W replacing Ga in wurtzite GaN (#186) (charge +2, spin 1/2, about Cs symmetry, nucleus: Ga with 4 N at 1.93 to 2.03 Å, 3.28 Å from the atom with the most spin) was studied in DD-PBE0 on HSE06 geometries, where its C_Q(⁶⁹Ga) equals 23.8 MHz and its N↑ − N↓ in the atom's Voronoi cell equals 0.016 electrons.